First-principles data

Sr2CaSnSe4 [P2/m], electrons / HSE06 + SOC / 300 K Seebeck coefficient when doped to 1e+18 carriers per cubic centimeter -406 uV/K / 300 K Seebeck coefficient when doped to 1e+19 carriers per cubic centimeter -229 uV/K / 300 K Seebeck coefficient when doped to 1e+20 carriers per cubic centimeter -128 uV/K / 300 K Seebeck coefficient when doped to 1e+21 carriers per cubic centimeter -38 uV/K
ScPtBi [F-43m], hole carriers / HSE06 + SOC / 300 K Seebeck coefficient when doped to 1e+18 carriers per cubic centimeter 26 uV/K / 300 K Seebeck coefficient when doped to 1e+19 carriers per cubic centimeter 135 uV/K / 300 K Seebeck coefficient when doped to 1e+20 carriers per cubic centimeter 65 uV/K
Ba3Si6O9N4 [P3], holes / HSE06 + SOC (remark: The holes are so heavy that they may hop rather than move in bands, which the calculation assumes) / 300 K Seebeck coefficient when doped to 1e+18 carriers per cubic centimeter 754 uV/K / 300 K Seebeck coefficient when doped to 1e+19 carriers per cubic centimeter 555 uV/K / 300 K Seebeck coefficient when doped to 1e+20 carriers per cubic centimeter 356 uV/K / 300 K Seebeck coefficient when doped to 1e+21 carriers per cubic centimeter 154 uV/K
RbScO₂ [R-3m], hole carriers / HSE06 + SOC / 300 K Seebeck coefficient when doped to 1e+18 carriers per cubic centimeter 760 uV/K / 300 K Seebeck coefficient when doped to 1e+19 carriers per cubic centimeter 562 uV/K / 300 K Seebeck coefficient when doped to 1e+20 carriers per cubic centimeter 366 uV/K / 300 K Seebeck coefficient when doped to 1e+21 carriers per cubic centimeter 184 uV/K
K₃VO₂(SO₄)₂ [P2₁], conduction electrons / HSE06 + SOC (remark: The electrons are so heavy that they may hop rather than move in bands, which the calculation assumes) / 300 K Seebeck coefficient when doped to 1e+18 carriers per cubic centimeter -788 uV/K / 300 K Seebeck coefficient when doped to 1e+19 carriers per cubic centimeter -590 uV/K / 300 K Seebeck coefficient when doped to 1e+20 carriers per cubic centimeter -391 uV/K / 300 K Seebeck coefficient when doped to 1e+21 carriers per cubic centimeter -186 uV/K
CaAlO(BO₃) [Ccc2], conduction electrons / r2SCAN + SOC / 300 K Seebeck coefficient when doped to 1e+18 carriers per cubic centimeter -412 uV/K / 300 K Seebeck coefficient when doped to 1e+19 carriers per cubic centimeter -221 uV/K / 300 K Seebeck coefficient when doped to 1e+20 carriers per cubic centimeter -72 uV/K
Tl2CdSnTe4 [I-42m], electrons / HSE06 + SOC / 300 K Seebeck coefficient when doped to 1e+18 carriers per cubic centimeter -456 uV/K / 300 K Seebeck coefficient when doped to 1e+19 carriers per cubic centimeter -265 uV/K / 300 K Seebeck coefficient when doped to 1e+20 carriers per cubic centimeter -112 uV/K / 300 K Seebeck coefficient when doped to 1e+21 carriers per cubic centimeter -32 uV/K
Ag₂CdSiS₄ [I-42m], hole carriers / r2SCAN + SOC / 300 K Seebeck coefficient when doped to 1e+18 carriers per cubic centimeter 597 uV/K / 300 K Seebeck coefficient when doped to 1e+19 carriers per cubic centimeter 399 uV/K / 300 K Seebeck coefficient when doped to 1e+20 carriers per cubic centimeter 201 uV/K / 300 K Seebeck coefficient when doped to 1e+21 carriers per cubic centimeter 62 uV/K
Rb₂H₇P₃O₉ [P-1], hole carriers / r2SCAN + SOC (remark: The holes are so heavy that they may hop rather than move in bands, which the calculation assumes) / 300 K Seebeck coefficient when doped to 1e+18 carriers per cubic centimeter 759 uV/K / 300 K Seebeck coefficient when doped to 1e+19 carriers per cubic centimeter 561 uV/K / 300 K Seebeck coefficient when doped to 1e+20 carriers per cubic centimeter 362 uV/K / 300 K Seebeck coefficient when doped to 1e+21 carriers per cubic centimeter 162 uV/K
Y₂CrN₄ [P2₁/m], hole carriers / r2SCAN + SOC / 300 K Seebeck coefficient when doped to 1e+18 carriers per cubic centimeter 616 uV/K / 300 K Seebeck coefficient when doped to 1e+19 carriers per cubic centimeter 418 uV/K / 300 K Seebeck coefficient when doped to 1e+20 carriers per cubic centimeter 223 uV/K / 300 K Seebeck coefficient when doped to 1e+21 carriers per cubic centimeter 64 uV/K
BaLu₂O₄ [Fd-3m], conduction electrons / r2SCAN + SOC / 300 K Seebeck coefficient when doped to 1e+18 carriers per cubic centimeter -380 uV/K / 300 K Seebeck coefficient when doped to 1e+19 carriers per cubic centimeter -191 uV/K / 300 K Seebeck coefficient when doped to 1e+20 carriers per cubic centimeter -58 uV/K
Tl₃SbS₄ [P-1], conduction electrons / HSE06 + SOC / 300 K Seebeck coefficient when doped to 1e+18 carriers per cubic centimeter -421 uV/K / 300 K Seebeck coefficient when doped to 1e+19 carriers per cubic centimeter -230 uV/K / 300 K Seebeck coefficient when doped to 1e+20 carriers per cubic centimeter -84 uV/K / 300 K Seebeck coefficient when doped to 1e+21 carriers per cubic centimeter -36 uV/K
barium copper tin selenide [Ama2], conduction electrons / HSE06 + SOC / 300 K Seebeck coefficient when doped to 1e+18 carriers per cubic centimeter -316 uV/K / 300 K Seebeck coefficient when doped to 1e+19 carriers per cubic centimeter -152 uV/K / 300 K Seebeck coefficient when doped to 1e+20 carriers per cubic centimeter -98 uV/K / 300 K Seebeck coefficient when doped to 1e+21 carriers per cubic centimeter -29 uV/K
ordered Hg₀.₅Zn₀.₅Se [Pmn2₁], hole carriers / HSE06 + SOC / 300 K Seebeck coefficient when doped to 1e+18 carriers per cubic centimeter 410 uV/K / 300 K Seebeck coefficient when doped to 1e+19 carriers per cubic centimeter 224 uV/K / 300 K Seebeck coefficient when doped to 1e+20 carriers per cubic centimeter 90 uV/K / 300 K Seebeck coefficient when doped to 1e+21 carriers per cubic centimeter 34 uV/K
TaNiP [Pnma], conduction electrons / HSE06 + SOC / 300 K Seebeck coefficient when doped to 1e+18 carriers per cubic centimeter 30 uV/K / 300 K Seebeck coefficient when doped to 1e+19 carriers per cubic centimeter 28 uV/K / 300 K Seebeck coefficient when doped to 1e+20 carriers per cubic centimeter 5 uV/K / 300 K Seebeck coefficient when doped to 1e+21 carriers per cubic centimeter -39 uV/K
tungsten(IV) telluride [P-6m2], conduction electrons / r2SCAN + SOC (remark: The undoped crystal's own electrons and holes change the coefficient by 10 μV/K or more up to 10¹⁹ per cm³ at 900 K, and the second set's often at heavier doping and lower temperature too. Those values hang on the gap, and on giving electrons and holes the same relaxation time. r2SCAN usually makes a gap too narrow. HSE06 gives these bands a gap of 0.97 eV) / 300 K Seebeck coefficient when doped to 1e+18 carriers per cubic centimeter -587 uV/K / 300 K Seebeck coefficient when doped to 1e+19 carriers per cubic centimeter -391 uV/K / 300 K Seebeck coefficient when doped to 1e+20 carriers per cubic centimeter -211 uV/K / 300 K Seebeck coefficient when doped to 1e+21 carriers per cubic centimeter -65 uV/K